We ran r²SCAN+rVV10 on the band of the Si-H stretch of SiH bonded to three Si (one mode per cell) at the reacting site after the step GeH3* → GeH* + H2(g) (at two bonded surface atoms (Si-GeH3 and Si-H)) on otherwise H-covered Si(110) (1.3 nm² cell) (remark: not checked against measurements; this method's intensities are noisy on Si and Ge, and weak ones by twofold or more; the product may have lower forms) and found that its infrared intensity (per cell, field normal to the surface) is 4.0 km/mol.
When the band of the N-C stretch of CH3 bonded to N (mixed with the C-C stretch of CH3 bonded to C; the lower in wavenumber of 2 such; one mode per cell) at the reacting site after the step N-H* + Hf(NEtMe)4 → N-Hf(NEtMe)3* + HNEtMe on α-cristobalite SiO2(101) surface with 4.9 NH2/nm² (in-plane cell area of 1.6 nm²) is calculated with PBEsol (remark: not checked against measurements; one of several forms of this termination; the product may have lower forms), the infrared intensity (per cell, field normal to the surface) is 0.2 km/mol.
We ran PBEsol on the band of the scissor of NH2 bonded to Si (2 modes per cell) on amorphous Si2N2O with 1.7 NH2/nm², 3.4 OH/nm² and 3.4 NH/nm² (in-plane cell area of 1.2 nm²) (remark: not checked against measurements; one small patch, and a learned potential made the glass) and found that its infrared intensity (per cell, field normal to the surface) is 67 km/mol.
We ran r²SCAN+rVV10 on the band of the symmetric C-H stretch of CH3 bonded to C (3 modes per cell) at the reacting site after the step O-H* + Hf(NEtMe)4 → O-Hf(NEtMe)3* + HNEtMe on dimerized Ge(100)-(2×1) slab with one Ge–OH and one Ge–H bond per dimer (all Ge–OH on the same side of the row) (in-plane cell area of 1.3 nm²) (remark: not checked against measurements; this method's intensities are noisy on Si and Ge, and weak ones by twofold or more; the product may have lower forms) and found that its infrared intensity (per cell, field normal to the surface) is 7.6 km/mol.
We ran r²SCAN+rVV10 on the band of the rock of OH2 bonded to Ga (3 modes per cell) on GaN(0001) with 0.75 ML OH and 0.25 ML H2O on the top-layer Ga atoms (in-plane cell area of 1.0 nm²) (remark: not checked against measurements; the slab has an unscreened polarization field) and found that its infrared intensity (per cell, field normal to the surface) is 9.9 km/mol.
When the band of the bend of CH bonded to two C (the 7th highest in wavenumber of 9 such; one mode per cell) at the reacting site after the step OH* + aniline → NHPh* + H2O on hydroxylated (-111) face of monoclinic-phase HfO2 with singly coordinated OH at 2.3 nm⁻² and bridging OH at 2.3 nm⁻² (in-plane cell area of 1.3 nm²) is calculated with r²SCAN+rVV10 (remark: not checked against measurements; the product may have lower forms), the infrared intensity (per cell, field normal to the surface) is 2.2 km/mol.
We ran PBEsol on the band of the antisymmetric Mo-F stretch of F bonded to Mo (mixed with the torsion of NH2 bonded to Si; the lower in wavenumber of 2 such; one mode per cell) at the reacting site after the step N-MoF5* + NH3 → N-MoF4(NH2)* + HF (earlier: MoF6 binds at N-H and loses F as HF; one surface proton had also moved) on β-Si3N4(0001) with 6.0 NH2 and 6.0 NH per nm² (1.5 nm² cell) (remark: not checked against measurements; the product may have lower forms; less sure, as it couples to atoms that were held) and found that its infrared intensity (per cell, field normal to the surface) is 1.6 km/mol.
We ran PBEsol on the band of the N-H stretch of weakly hydrogen-bonded NH bonded to three Al (6 modes per cell) on AlN(10-10), with one F on each top Al and one H on each top N (0.9 nm² cell) (remark: not checked against measurements) and found that its infrared intensity (per cell, field normal to the surface) is 150 km/mol.